Simulation summary

Compound  System  Method  Remark  Result
bare TiN(100)  surface Ti atom (bonded to 5 N, and to N of the adsorbate; 0.1 Å below the adsorbate-free surface's top heavy atom; one of 2 alike) beside intact adsorbed N2H4, coverage 0.86 per nm²  r²SCAN ΔSCF on r²SCAN+rVV10 geometries  its lab check passed, but had no case like this; the hole is probably overscreened in this small cell  Ti 2p3/2 relative binding energy (substrate line set to zero) 0.13 eV; ΔBE_final(Ti 2p3/2) vs. substrate peak -0.10 eV
bare C54-TiSi2(001)  surface Ti atom (bonded to 8 Si, and to N of the adsorbate; 0.2 Å above the adsorbate-free surface's top heavy atom; one of 3 alike) beside reacted Ta(NMe2)5 (split into C8H24N4Ta (on Si and Ti) and C2H6N (on Ti)), coverage 0.64 per nm²  r²SCAN ΔSCF on r²SCAN+rVV10 geometries  its lab check passed, but had no case like this; the thin slab distorts; the surface is metastable, as it has a lower form; other products may be lower  Ti 2p3/2 relative binding energy (substrate line set to zero) 0.90 eV; initial-state term of ΔEB(Ti 2p3/2) relative to the substrate line 1.09 eV; ΔBE_final(Ti 2p3/2) vs. substrate peak -0.19 eV